DFT results

| Formula | Space group | Case | Method | Remark | Result |
|---|---|---|---|---|---|
| NH2/H-terminated AlN(10-10) (one NH2 on each top-layer Al, one H on each top-layer N) | - | surface N atom (bonded to H and Al, and to Si of the adsorbate; accepting 2 H bonds from N, donating an H bond to N; level with the adsorbate-free surface's top heavy atom) beside the adsorbed product of the step N-H* + SiH(NMe2)3 → N-SiH(NMe2)2* + HNMe2, adsorption density 1.08 nm⁻² | r2SCAN ΔSCF on r2SCAN+rVV10 geometries | its lab check passed, but had no case like this; the product may have lower forms | N 1s core-level binding energy (CLBE, from the surface's pre-adsorption vacuum level, aligned to one measured peak) 401.19 eV; E_B(N 1s) − E_B(substrate N 1s) 0.32 eV; initial-state term of ΔE_B(N 1s) relative to the substrate line -0.20 eV; final-state component of the N 1s CLS (referenced to the substrate line) 0.52 eV |
| cubic Y2O3 | Ia-3 | Al on Y's site next to interstitial H, charge 0, spin 1/2, on the Y site with 6 O at a mean 2.28 Å, about C1 symmetry, nucleus: Al with 4 O at 1.85 to 1.89 Å, part of the defect, 4.0 Å from the atom with the most spin | r2SCAN on HSE06 geometries | this charge is never the stable one | quadrupole coupling constant C_Q(²⁷Al) -3.24 MHz; local spin population from Voronoi analysis 0.000 electrons |
| dinickel silicide | Pnma | neutral Ni vacancy defect (Vac_Ni) | RPBE on r2SCAN geometries | not checked against measurements | formation energy referenced to bulk Ni 1.13 eV |
| Hf impurity at the (10-12) symmetric tilt boundary with [1-210] tilt axis in hexagonal close-packed Ru | - | solute swapped for a Ru atom 1.3 Å from the plane of the boundary, one per 0.69 nm² of boundary area | r²SCAN | this method missed its lab check | E_seg relative to a substitutional site in bulk Ru (negative if bound) -0.35 eV |
| H3PO4-mediated Sc–O bond scission in the Sc2O3 model cluster ScF2(H2O)-OSc(OH)2(H2O) in water | - | with 3 extra explicit water molecules and 1 M etchant, route where the new group first attaches to the metal | ωB97M-V/SMD//B3LYP-D4 | this method missed its lab check; includes the metal's uptake of water; the metal may hold too few waters; forms with a further bridge, which can be much lower, were left out | ΔG_RC relative to isolated reactants (T = 25 °C) -122.0 kJ mol⁻¹; relative Gibbs energy of TS1 (Sc-O formation, 25 °C, separated reactants taken as zero) -110.8 kJ mol⁻¹; ΔG of the first intermediate (bond unbroken, new non-aqua ligand on the metal) vs. separated reactants at 25 °C -161.6 kJ mol⁻¹; relative Gibbs energy ΔG of INT2 (bond uncleaved, incoming non-water group bound to the metal, 25 °C, separated reactants as zero) -129.1 kJ mol⁻¹; Gibbs free energy of TS3 (Sc-O bond cleavage) relative to the separated reactants at 25 °C -115.3 kJ mol⁻¹; G(product complex) − G(separated reactants) at 25 °C -123.0 kJ mol⁻¹ |
| an O vacancy in amorphous Ga-Zn oxide (Ga:Zn = 1:5) | - | 150-atom sample no. 4 | HSE06 + transition-state theory with r2SCAN prefactors | a learned potential made the glass; not checked against measurements | log₁₀(D₀ / cm² s⁻¹) for charge state +2, 100–400 °C -0.7 |
| an N vacancy near the interface of SiO2 on the polar faces of Al0.25Ga0.75N | - | 3.9 Å into the Al0.25Ga0.75N from interface 1, the metal face, (0001), of Al0.25Ga0.75N against SiO2, at a site bonded to 2 Al + 2 Ga | HSE06 | one site in one model; includes a wider rearrangement of the stack; this method missed its lab check | effective correlation energy U (negative for negative-U behavior), charge state +1 2.68 eV; effective correlation energy U (negative for negative-U behavior), charge state 0 0.17 eV |
| hafnium zirconate | Pc | Pt substitutional on Hf (Pt_Hf), polar orthorhombic phase, Hf and Zr in alternate (001) planes, charge +1, spin 1/2, about C1 symmetry, nucleus: Zr with 7 O at 2.01 to 2.38 Å, 2.38 Å from the atom with the most spin | DD-PBE0 on HSE06 geometries | hardly checked against measurements for such a metal; the isotropic part lacks core polarization | b(⁹¹Zr) (axial hf coupling, A∥ = a + 2b) 0.25 MHz |
| InSb (F-43m) with Ge on 6.25% of the Sb sites (9.0×10²⁰ cm⁻³) | - | periodic array of neutral dopants, at the undoped r2SCAN+rVV10 lattice, no spin-orbit coupling | TASK on r2SCAN geometries | not checked against measurements | calculated energy gap of the pure host crystal 0.421 eV |
| Sc(OH)2(H2O)-OSc(OH)2(H2O) in water | - | prior to attack on the bond marked by the dash | B3LYP-D4/C-PCM | - | internuclear distance of the scissile Sc–O bond to the leaving group 2.069 Å |
| a single Mo adatom on Al(111) with Zn in a quarter of its top layer | - | - | r2SCAN+rVV10 | not checked against measurements; a lower route may have been missed; a lower site may have been missed; the adatom is metastable, as it's lower once it enters or rearranges the surface; it may sink or react before it hops; the adatom is partly embedded, or the surface buckles under it; functionals disagree on its spin; the added element's arrangement is assumed | lowest-barrier direction's hop activation energy 0.346 eV |
| monoclinic zirconium(IV) oxide | - | Si substitutional on Zr neighboring a H interstitial defect (Si_Zr–H_i), charge 0, spin 1/2, about C1 symmetry, nucleus: Zr with 7 O at 2.04 to 2.27 Å, 3.37 Å from the atom with the most spin | r2SCAN on HSE06 geometries | this charge is never the stable one | quadrupolar coupling constant of ⁹¹Zr -15.6 MHz; local spin population from Voronoi analysis 0.009 electrons |